- BaNb4O6 (#65), C-on-O substitution (4-fold site), 1 out of 18: HSE06 (remark: doubtful: it includes the strain energy of another functional's geometry) substitution energy 5.07 eV
- YbCoO3 (#62), (100) surface plane, 10.8 Å thin film: PBEsol (remark: 4f levels left out) ionization energy 4.90 eV
- Fe4Co8In3Ga (#221): r2SCAN density 9.064 g/cm³, mean distance to the nearest neighbour 2.505 Å, lattice constant a 5.879 Å, mean distance from Ga to its 8 nearest neighbours 2.464 Å, mean distance from In to its 8 nearest neighbours 2.574 Å
- Ca2Pt4GaSi3 (P-4m2), neutral H interstitial, 40-atom cell: HSE12s density of states within about 0.4 eV of the Fermi level 0.388 states/eV per atom
- CrRh (P4/mmm), Co substituting for Rh, 1 in 16: HSE06 substitution energy 1.03 eV
- ZrFe4Si2 (#136), (001) surface plane, 9.2 Å thin film: r2SCAN work function 4.53 eV
- SrCuGe (#198), (001) surface plane, 9.7 Å thin film: r2SCAN (remark: doubtful: it includes the strain energy of another functional's geometry) surface energy 0.87 J/m2
- MgZnIn, (11-20)-oriented film, approximately 9 Å thick, with Al on the outermost In sites: WC density of states within about 0.2 eV of the Fermi level 0.494 states/eV per atom
- Ta8Nb3 (#12), (110) surface plane, 8.9 Å thin film: HISS (remark: doubtful: it includes the strain energy of another functional's geometry) surface energy 2.87 J/m2
- WMoS2Te2 (#6), 2D sheet, number of layers: 1: r2SCAN+D3(BJ) mean distance to the nearest neighbour 2.513 Å, height between the outermost atoms 3.369 Å, lattice constant a 3.350 Å, lattice constant b 5.806 Å
- Y2Sn3Sb (I41/amd), Ge substituting for Sn (12-fold site), 1 in 12: LDA density of states within about 0.4 eV of the Fermi level 0.370 states/eV per atom
- Pb3Sn2HgTe6 (#6), P-on-Te substitution (next to 5 Pb and 1 Sn), 1 out of 12: r2SCAN lattice constant b 4.461 Å, mean distance from the doped site to its 6 nearest neighbours 2.999 Å, change in volume per atom -2.630 %